Po1 Ti1(10-10) surface in P63/mmc, no. 194, film thickness 12.9 Å
functional: MS1
vacuum work function: 3.86 eV

Mg1 Pd2 Zr1(110) surface in P4/mmm, no. 123, film thickness 9.1 Å
functional: r²SCAN
vacuum work function: 3.91 eV